Computed values

Within LDA, NiAs-type CrTe is found to have a net moment of 1.76 μB per atom. Experiment gives CrTe (P63/mmc) a saturation moment per atom of 1.25 μB.
Within r²SCAN+rVV10, TiVCo₂Bi₂ intermetallic [P4̄m2] (remark: doubtful) is found to have a net moment of 0.17 μB per atom.
Nb₂CoIr₃ intermetallic [C2/m] was studied in PBEsol, where its net moment equals 0.12 μB per atom.
lead rhodium fluoride (PbRhF₆) [R3̄] was studied in r²SCAN, where its net moment equals 0.12 μB per atom.
rhombohedral LaFeO₃ [R3̄c] (+2.4% (0001) biaxial strain, out-of-plane dimension fixed) was studied in r²SCAN+rVV10, where its net moment equals 1.00 μB per atom. When unstrained LaFeO3 (orthorhombic perovskite, Pnma) is measured, the saturation moment per atom is 0.0088 μB (single crystal, in a saturating field, weak ferromagnetic moment of canted antiferromagnet).
Within OFR2, sodium ruthenium chloride (Na₂RuCl₆) [R3̄] is found to have a net moment of 0.22 μB per atom.
Ti3PdAg2 [P4/mmm] was studied in HSE06, where its net moment equals 0.66 μB per atom.
C38-type MnAlGe (+2% (110) biaxial strain, out-of-plane dimension fixed) was studied in r²SCAN+rVV10, where its net moment equals 0.82 μB per atom. In experiments on unstrained MnAlGe (Cu2Sb type, P4/nmm), the saturation moment per atom is 0.567 μB.
FeMg₂ intermetallic [Cmcm] was studied in rMS-RPBEl, where its net moment equals 0.81 μB per atom.
Within HSE06, nickel tin fluoride (NiSnF₆) [R3̄] (-3% [0001] uniaxial strain, lateral dimensions fixed) is found to have a net moment of 0.25 μB per atom.
Within PBEsol+U, YFeB2O6 [R-3] (remark: not the ground state) is found to have a net moment of 0.50 μB per atom.
zirconium vanadium nitride (Zr₂VN₃) [Immm] was studied in r²SCAN-L, where its net moment equals 0.33 μB per atom.